First-principles data

| formula | system | theory | remark | log10 of the equilibrium fractional coverage by the intact molecule at 250 °C, ignoring reactions |
|---|---|---|---|---|
| a-SiO₂ with 4.1 F/nm² | methoxo(methyl)bis(methylcyclopentadienyl)hafnium adsorbed, 1.45 nm² supercell, gas pressure 10 Pa | transition-state theory on ωB97M-V//r2SCAN+rVV10 | not checked against measurements; one patch of a glass that a learned potential made; the adsorbed molecule has a nearly broken bond; the slab has a lower form | -8.7 |
| clean TiN(100) surface | trihydrido(trimethylamine)aluminium adsorbed on a full inhibitor layer of butanethiol (bound by BuSH → C4H9S* + ½ H2; 5.6 per nm²), less one molecule per cell,, 1.78 nm² supercell, gas pressure 10 Pa | transition-state theory on r2SCAN+rVV10 | not checked against measurements; its electronic state is in doubt; the adsorbed precursor has a lower state, perhaps behind a barrier; the reference layer relaxed to a lower form; with estimated vibrations | -9.7 |
| non-crystalline HfO₂ with 6.7 surface OH groups per square nanometer | tetraisopropoxohafnium adsorbed on a full inhibitor layer of bis(dimethylamino)dimethylsilane (bound by SiMe2(NMe2)2 + H* → SiC4H12N* + C2H7N; 1.7 per nm²), less one molecule per cell,, 1.19 nm² supercell, gas pressure 10 Pa | transition-state theory on ωB97M-V//r2SCAN+rVV10 | not checked against measurements; crowded by its periodic images; one patch of a glass that a learned potential made; with estimated vibrations | -1.7 |
| pristine W(110) | bis(cyclopentadienyl)dimethylhafnium adsorbed on a full inhibitor layer of butanethiol (bound by BuSH → C4H9S* + ½ H2; 6.1 per nm²), 1.48 nm² supercell, gas pressure 10 Pa | transition-state theory on optB88-vdW//r2SCAN+rVV10 | not checked against measurements; with estimated vibrations | -9.1 |